DFT results

1. Ba3Dy4O9 (R32): DFT (r2SCAN) ratio of bulk to shear moduli (K/G) 2.20, longitudinal elastic wave velocity (vl) 4.97 km/s, transverse sound velocity 2.64 km/s, Debye sound velocity vD 2.95 km/s, Debye temperature 342 K, glass limit of κ_lat 0.86 W/m·K
2. PdTi6S12 (C2/m): DFT (r2SCAN) (remark: metallic, and in good metals electrons carry most of the heat) ratio of bulk to shear moduli (K/G) 1.69, longitudinal elastic wave velocity (vl) 5.11 km/s, transverse sound velocity 2.94 km/s, Debye sound velocity vD 3.26 km/s, Debye temperature 365 K, glass limit of κ_lat 0.86 W/m·K
3. InSb2Se (Pm): r²SCAN+rVV10 (remark: metallic, and in good metals electrons carry most of the heat) ratio of bulk to shear moduli (K/G) 1.99, longitudinal elastic wave velocity (vl) 3.21 km/s, transverse sound velocity 1.76 km/s, Debye sound velocity vD 1.96 km/s, Debye temperature 191 K, glass limit of κ_lat 0.40 W/m·K
4. Al5P3S3 (Pmm2): DFT (r2SCAN) ratio of bulk to shear moduli (K/G) 1.77, longitudinal elastic wave velocity (vl) 6.77 km/s, transverse sound velocity 3.84 km/s, Debye sound velocity vD 4.27 km/s, Debye temperature 459 K, glass limit of κ_lat 1.0 W/m·K